DFT results

Calculations on K6Ir2O9 (Cmcm) with r2SCAN yield a mass of O2 liberated in step 1 per unit mass of starting material of 2.1 %.